{"formula": "diffusion of the interstitial B in bulk RuAl", "xc": "r²SCAN", "remark": "this method missed its lab check", "diffusion barrier [eV]": 1.38}